{"compound": "titanium chromium germanide Ti2CrGe6", "space_group": "C222, No. 21", "method": "r2SCAN", "Ti 3d orbital occupancy per atom": 3.1, "centroid of the occupied Ti 3d PDOS (E_F = 0) [eV]": -1.75, "Cr 3d orbital occupancy per atom": 5.1, "centroid of the occupied Cr 3d PDOS (E_F = 0) [eV]": -2.02, "Ge 4s orbital occupancy per atom": 1.4, "centroid of the occupied Ge 4s PDOS (E_F = 0) [eV]": -8.50}
{"compound": "dysprosium gold antimonide Dy5Au2Sb", "space_group": "I4/mcm, No. 140", "method": "r2SCAN", "remark": "metallic, and in good metals electrons carry most of the heat", "B/G": 2.55, "longitudinal speed of sound [km s⁻¹]": 3.20, "S-wave velocity V_S [km s⁻¹]": 1.63, "average sound velocity [km s⁻¹]": 1.82, "characteristic Debye temperature Θ [K]": 183, "theoretical minimum κ_L [W/m·K]": 0.41}
{"compound": "rubidium plutonium zirconium sulfide Rb2Pu2ZrS6", "space_group": "C2/m, No. 12", "method": "r2SCAN+rVV10 shifted to the HSE06 gap", "refractive index (589 nm, nearly ⊥ ab plane)": 2.14, "n(589 nm) at 23° from the a axis": 2.58, "refractive index at 589 nm for light polarized at 23° to b": 2.68}
{"compound": "Sc2Fe3Cu", "space_group": "P63/mmc", "method": "r2SCAN", "density of electronic states at ε_F [per eV per atom]": 0.70}